Computed values

monoclinic gallium(III) oxide was studied in derived from DFT (r2SCAN), where its band gap of the r2SCAN run from which G0W0 starts equals 3.01 eV.